DFT results

r²SCAN run on amorphous 2:3:1 indium-gallium-zinc oxide, O atom (bonded to 1 In and 2 Ga; 2.88 Å from the defect) at an O vacancy holding two H (charge +2; as one H on metal and a hydroxyl; the missing O was bonded to 1 In and 2 Ga; nearest metals Ga at 1.9 Å, In at 2.1 Å, Ga at 2.5 Å, In at 3.1 Å and Ga at 3.5 Å) (remark: such values missed their lab check; a learned potential made the glass) finished: NQCC C_Q for ¹⁷O = 4.19 MHz, electric field gradient asymmetry parameter = 0.47
LAK on r²SCAN geometries run on amorphous In-Ga-Zn oxide (In:Ga:Zn = 5:1:3), O atom (bonded to 2 In and 2 Zn; 3.03 Å from the defect) at an O vacancy holding one H (charge +1; as H on metal; the missing O was bonded to 2 In and 2 Zn; nearest metals Zn at 1.9 Å, Zn at 2.0 Å, In at 2.2 Å, In at 2.4 Å and Ga at 3.3 Å) (remark: such values missed their lab check; a learned potential made the glass) finished: NQCC C_Q for ¹⁷O = 2.32 MHz
LAK on r²SCAN geometries run on a-In2O3, O atom (bonded to 4 In; 3.38 Å from the defect) at an O vacancy (charge +2; the missing O was bonded to 3 In; nearest metals In at 2.2 Å, In at 2.4 Å, In at 2.6 Å, In at 3.0 Å and In at 3.4 Å) (remark: such values missed their lab check; a learned potential made the glass) finished: NQCC C_Q for ¹⁷O = 1.74 MHz
r²SCAN run on amorphous In-Ga-Zn oxide (In:Ga:Zn = 5:1:6), O atom (bonded to 2 In and 1 Ga; 2.95 Å from the defect) at an O vacancy (charge +2; the missing O was bonded to 2 In and 2 Zn; nearest metals Zn at 2.2 Å, In at 2.2 Å, Zn at 2.6 Å, In at 2.6 Å and Ga at 3.3 Å) (remark: such values missed their lab check; a learned potential made the glass) finished: NQCC C_Q for ¹⁷O = 5.02 MHz, electric field gradient asymmetry parameter = 0.16
LAK on r²SCAN geometries run on amorphous 1:2:1 indium-gallium-zinc oxide, O atom (bonded to 2 Ga and 1 Zn at 1.81 to 1.90 Å), defect-free, melt-quenched sample 8 (remark: such values missed their lab check; a learned potential made the glass) finished: NQCC C_Q for ¹⁷O = 5.27 MHz
r²SCAN run on amorphous Ga-Zn oxide (Ga:Zn = 5:1), O atom (bonded to 2 Ga and 1 Zn; 3.61 Å from the defect) at interstitial H (charge -1; as a hydroxyl; nearest metals Ga at 2.4 Å, Ga at 2.5 Å, Ga at 2.9 Å, Ga at 3.0 Å and Ga at 3.2 Å) (remark: such values missed their lab check; a learned potential made the glass; metals trap two of the electrons; includes a lasting rearrangement of the glass) finished: NQCC C_Q for ¹⁷O = 4.58 MHz, electric field gradient asymmetry parameter = 0.71
r²SCAN run on amorphous In-Ga-Zn oxide (In:Ga:Zn = 2:1:3), O atom (bonded to 3 In and 1 Zn; 3.84 Å from the defect) at an O vacancy (charge +2; the missing O was bonded to 2 In and 2 Zn; nearest metals In at 2.4 Å, In at 2.4 Å, Zn at 2.6 Å, Zn at 3.4 Å and Zn at 3.5 Å) (remark: such values missed their lab check; a learned potential made the glass) finished: NQCC C_Q for ¹⁷O = 2.20 MHz, electric field gradient asymmetry parameter = 0.21
r²SCAN run on amorphous 3:1:1 indium-gallium-zinc oxide, O atom (bonded to 2 In, 1 Ga and 1 Zn; 3.85 Å from the defect) at interstitial H (charge +1; as a hydroxyl; nearest metals Zn at 2.3 Å, In at 2.6 Å, In at 2.6 Å, In at 2.6 Å and In at 3.0 Å) (remark: such values missed their lab check; a learned potential made the glass; the structure isn't a minimum in HSE06; includes a lasting rearrangement of the glass) finished: NQCC C_Q for ¹⁷O = 3.94 MHz, electric field gradient asymmetry parameter = 0.20